crystal, case, functional, remark, ²⁹Si isotropic hyperfine coupling constant [MHz], axial component b of the ²⁹Si hyperfine tensor (A∥ = a + 2b) [MHz]
c-Si, "(Ge_Si + Fe_i) complex, charge +1, spin 3/2, about Cs symmetry, nucleus: Si with 4 Si at 2.33 to 2.35 Å, 4.8 Å from the atom with the most spin", PBEsol on HSE06 geometries, the isotropic part lacks core polarization, -0.75, -1.48
4H-SiC, "point defect Ti_i, 4H polytype, charge 0, spin 1, about Cs symmetry, nucleus: Si with 4 C at 1.87 to 1.98 Å and 1 Ti at 2.40 Å, 2.4 Å from the atom with the most spin", r²SCAN on HSE06 geometries, the ground state is unsure; the isotropic part lacks core polarization, 14.6, -1.13